Calculated properties

r2SCAN+rVV10 predicts that the (10-10) face of RuTh5Sb3 [P6_3/mcm] has an E_surf of 1.07 J m-2.
r2SCAN, harmonic gives Sn15Ca16SiO48 [P-1] a lowest optical phonon frequency ω_opt(Γ) in r2SCAN (< 0 if imaginary) of 95 cm^-1, a r2SCAN maximum zone-center phonon frequency without the nonanalytic correction of 745 cm^-1, a softest cell-doubling zone-boundary phonon in r2SCAN (imaginary frequencies given as negative) of 73 cm^-1, a r²SCAN minimum phonon frequency (negative if imaginary, otherwise set to 0) of 0 cm^-1, a maximum phonon wavenumber at the r2SCAN level of 745 cm^-1 and an average phonon frequency ⟨ω⟩ calculated with r2SCAN of 342 cm^-1.
r2SCAN+rVV10 gives Al7Ga8HgAg16Te32 [I-4] a crystal density of 5.77 g cm⁻³, a formation energy with respect to competing phases of 7 meV/atom, an atomisation energy per atom of 3.15 eV/atom and an electronic density of states at the Fermi level N(E_F) of 0.18 per eV per atom.
DFT-r2SCAN gives GaCo2Ge [Fm-3m] a net magnetization of 0.36 μB per atom.
r2SCAN+rVV10 gives the (010) surface of Cs2Mg3SnP4 [Cm] an E_surf of 0.64 J m-2.
G0W0@r2SCAN predicts that orthorhombic SiAs2 [Pbam] (start: r²SCAN) has a minimum direct gap from r²SCAN-based G₀W₀ of 1.82 eV and a difference between the direct and fundamental band gaps (G0W0 from r2SCAN) of 0.12 eV.
DFT-r2SCAN gives the (210) face of cubic antiperovskite AlLa3N an E_surf of 1.04 J m-2.
DFT-r2SCAN gives the (01-18) surface of Ba3Sb2O8 [R-3m] an E_surf of 0.67 J m-2.
DFT-PBEsol gives the (100) face of AuTi3N [Pm-3m] an E_surf of 2.20 J m-2.
DFT-r2SCAN predicts that the (310) face of Ga2Cu4Ca [P4_2/mnm] has a r2SCAN-calculated energy of nondissociative adsorption of N2 of -0.37 eV.
DFT-r2SCAN gives GePN3 [P2_1] a heat of formation of -0.28 eV/atom.
DFT-r2SCAN gives Cu16MnMo7O32 [P1] a crystal density of 5.21 g cm⁻³, a formation energy with respect to competing phases of 67 meV/atom and an atomisation energy per atom of 4.83 eV/atom.
DFT-r2SCAN predicts that the (10-1) face of ZnTm8Pb15Sb8O48 [P1] has an E_surf of 0.84 J m-2.
DFT-HSE06 gives Ti3Pb2O8 [C2/m] a calculated E_g (direct) of 3.34 eV, a calculated energy gap including spin-orbit interaction of 3.05 eV, a crystal density of 6.18 g cm⁻³ and a formation energy with respect to competing phases of 13 meV/atom.
RPA, on RPBE's structures gives the (001) surface of Ca3Pd2P3 [Cmcm] an E_ads(H) from the RPA of -0.35 eV, a CO adsorption energy (RPA) of -1.35 eV and a RPA adsorption energy of H relative to that of CO of 1.00 eV.
DFT-PBEsol gives TaTi7N8 [Fm-3m] a K_0 of 308 GPa.
r2SCAN+rVV10 predicts that the (0001) face of ZnEuGe [P6_3/mmc] has an E_surf of 1.25 J m-2.
DFT-r2SCAN gives Ba4TbO10B3 [Cm] (remark: 4f moments left out) a net magnetization of 0.00 μB per atom.
DFT-r2SCAN gives LaHf2F11 [Ibam] a shear modulus μ of 45 GPa and an elastic modulus of 116 GPa.
r2SCAN+rVV10 gives Bi4CdLa2 [P-4m2] a mean atomic volume of 32.1 Å³ per atom.
DFT-r2SCAN predicts that NiCaBN [P4/nmm] has a heat of formation of -0.98 eV/atom.
r2SCAN+U predicts that Ni7Bi16SrO48 [C2/m] has a shear modulus μ of 61 GPa and an elastic modulus of 160 GPa.
DFT-r2SCAN predicts that the (11-3) face of Cd2K2O3 [P2_1/c] has an E_surf of 0.55 J m-2.
DFT-r2SCAN predicts that Ni4Mg2C [Fd-3m] has a net magnetization of 0.00 μB per atom.
r2SCAN+rVV10 gives the (001) face of TlRbS4 [P4/nbm] (remark: perhaps lowered by a distortion) an E_surf of 0.31 J m-2.
DFT-r2SCAN gives hexagonal Sn5Ti6 a K_0 of 111 GPa.
DFT-r2SCAN predicts that sulfur in an interstitial position (S_i) in V3TiC [Pnma] (remark: in a cell of 40 atoms, with one C atom pushed out of its site) has a S–host binding energy for a single guest atom of 2.34 eV and a ΔV on adding one S atom of 12.4 Å3.
r2SCAN+rVV10 gives Ni4Mg9Sc11 [Cmmm] a crystal density of 3.20 g cm⁻³, a formation energy with respect to competing phases of 10 meV/atom, an atomisation energy per atom of 3.61 eV/atom and an electronic density of states at the Fermi level N(E_F) of 0.94 per eV per atom.
r2SCAN+rVV10 predicts that the (110) face of Zn2As2O7 [C2/m] has an IP of 7.90 eV.
DFT-PBEsol predicts that Pt5AgSi [P4/mmm] has a crystal density of 17.16 g cm⁻³, a formation energy with respect to competing phases of 56 meV/atom and an electronic density of states at the Fermi level N(E_F) of 0.77 per eV per atom.
r2SCAN+rVV10 predicts that RhLaI [P-3m1] has a K_0 of 38 GPa.
r2SCAN+rVV10 predicts that LiAc2Ge3 [Fmmm] has a K_0 of 65 GPa.